[DFT-HSE06] V_O + F near the interface of o-HfO₂(100) on amorphous SiO₂, at a depth of 0.3 Å in orthorhombic HfO₂, measured from interface 1 (remark: one site in one model; not checked against measurements): binding energy (positive if bound) relative to interstitial F 6.0 Å into the amorphous SiO2 (Fermi level at the VBM of orthorhombic HfO2) = 3.34 eV, binding energy (positive if bound) relative to interstitial F 6.0 Å into the amorphous SiO2 (Fermi level at mid-gap of orthorhombic HfO2) = 3.34 eV, binding energy (positive if bound) relative to interstitial F 6.0 Å into the amorphous SiO2 (Fermi level at the CBM of orthorhombic HfO2) = -3.06 eV